Simulation summary

We ran r2SCAN meta-GGA on a Ga atom (bonded to 5 O; 3.67 Å from the defect) at an O vacancy (charge 0; the missing O was bonded to 2 In, 1 Ga and 1 Zn; nearest metals Zn at 1.5 Å, Ga at 1.7 Å, In at 2.2 Å, In at 2.7 Å and In at 3.2 Å) in amorphous oxide with a metal composition of In:Ga:Zn = 3:2:1 (remark: not checked against measurements; a learned potential made the glass; with the core hole its sign may differ) and found that its Ga 1s BE shift (initial state only) vs. mean Ga BE of the defect-free film is -0.05 eV and its initial-state Ga 1s core-level shift (CLS) from the same atom's binding energy in the pristine structure is 0.00 eV.

We ran HSE06 hybrid DFT on polar orthorhombic (Pca21) Hf0.5Zr0.5O2 with Tb on 18.8% of the cation sites and compensating vacancies on 4.69% of the O sites (stress-free, one quasi-random Hf13Zr13Tb6O61 cell, single domain, axis 1 the long one and 3 along the polarization as counted from fluorite) (remark: not checked against measurements; the polar phase is strongly distorted; a more distorted form of the stress-free polar phase is lower) and found that its elastic modulus C44 is 61 GPa, its elastic modulus C55 is 64 GPa and its elastic modulus C66 is 78 GPa.

When La_Ta substitutional defect in amorphous Ta39Al14N47 (averaged over sites) is calculated with r2SCAN meta-GGA (remark: not checked against measurements; a learned potential made the glass; sites were chosen for an easy hop of the host's atom), the barrier to jump into a neighbouring Ta vacancy is 0.97 eV.

We ran r²SCAN+rVV10 on SiH2Cl2 adsorbed on bare tetragonal SrTiO3(001), SrO-ended (coverage 0.83 per nm², intact) (remark: the real surface's reconstruction is left out; a bond of the surface opens) and found that its shortest Cl-Sr bond length between adsorbate and surface is 3.12 angstrom, its shortest Si-O bond length between adsorbate and surface is 1.62 angstrom, its maximum change in Si–Cl bond length upon adsorption is 0.301 angstrom and its maximum change in Si–H bond length upon adsorption is 0.009 angstrom.

We ran rev-vdW-DF2 on Si2H6(ads) → SiH3SiH2(ads) + H(ads) on CoSi2(111) (Si termination, Co precoverage 5.4 nm⁻²) (lateral cell area: 1.12 nm²) (remark: this method missed its lab check on clean surfaces' barriers; no saddle was found on the path; a reactant or product has no intact minimum) and found that its ΔE from the separately adsorbed products to the top of the proposed path is 0.67 eV and its highest energy on the proposed pathway, relative to the vapour-phase reactant is -2.66 eV.

When the band of the bend of OH bonded to Si (mixed with the Si-O stretch of OH bonded to Si; motion of the slab's own bonds; 5 modes per cell) at the reacting site after the step Sn-O-H* + HfCl4 → Sn-O-HfCl3* + HCl (earlier: SnCl4 binds at O-H and loses Cl as HCl, then H2O replaces the grafted group's Cl with OH, releasing HCl (three times)) on α-cristobalite SiO2(101) surface with 4.9 single silanol groups per nm² (A_cell = 1.6 nm²) is calculated with rev-vdW-DF2 (remark: such values missed their lab check in r2SCAN+rVV10; the product may have lower forms), the intensity-weighted mean harmonic frequency is 873 cm^-1.

When Au at the Σ17 (530)[001] symmetric tilt boundary in bcc Mo (area per solute atom of 0.87 nm²) is calculated with r2SCAN meta-GGA (remark: not checked against measurements), the solute energy at the most stable free-surface site on either side of the fracture, relative to substitutional solution in bulk Mo (negative = segregates) is -2.52 eV.

When a nickel interstitial defect (Ni_i) in monoclinic HfO2 [No. 14] (net spin moment: 0 μB for charge 0, 1 μB for charge -1) is calculated with HISS (remark: a lower electronic state was found; one charge is never the lowest (negative U); such barriers missed their lab check, and real ones can be far lower), the classical electron trapping barrier from configuration-coordinate potential energy curves, defect charge 0 before capture is 0.10 eV.